First-principles data

Crystal  Space group  System  Functional  Result
ordered Ga0.75Al0.25P  I-42m, no. 121  conduction electrons  r2SCAN with spin–orbit coupling  Seebeck coefficient (1e+18 cm⁻³ doping, 600 K) -618 μV K⁻¹; Seebeck coefficient (1e+19 cm⁻³ doping, 600 K) -420 μV K⁻¹; Seebeck coefficient (1e+20 cm⁻³ doping, 600 K) -230 μV K⁻¹; Seebeck coefficient (1e+21 cm⁻³ doping, 600 K) -87 μV K⁻¹
Bi2Pd4Sb2Zr3  I-42m, no. 121  conduction electrons  HSE06 with spin–orbit coupling  Seebeck coefficient (1e+18 cm⁻³ doping, 600 K) -454 μV K⁻¹; Seebeck coefficient (1e+19 cm⁻³ doping, 600 K) -289 μV K⁻¹; Seebeck coefficient (1e+20 cm⁻³ doping, 600 K) -162 μV K⁻¹; Seebeck coefficient (1e+21 cm⁻³ doping, 600 K) -95 μV K⁻¹
AuGeY  P63mc, no. 186  conduction electrons  HSE06 with spin–orbit coupling  Seebeck coefficient (1e+18 cm⁻³ doping, 600 K) -25 μV K⁻¹; Seebeck coefficient (1e+19 cm⁻³ doping, 600 K) -27 μV K⁻¹; Seebeck coefficient (1e+20 cm⁻³ doping, 600 K) -41 μV K⁻¹; Seebeck coefficient (1e+21 cm⁻³ doping, 600 K) -80 μV K⁻¹
AgAl3As2Se2  P-4m2, no. 115  conduction electrons  r2SCAN with spin–orbit coupling  Seebeck coefficient (1e+18 cm⁻³ doping, 600 K) -411 μV K⁻¹; Seebeck coefficient (1e+19 cm⁻³ doping, 600 K) -237 μV K⁻¹; Seebeck coefficient (1e+20 cm⁻³ doping, 600 K) -137 μV K⁻¹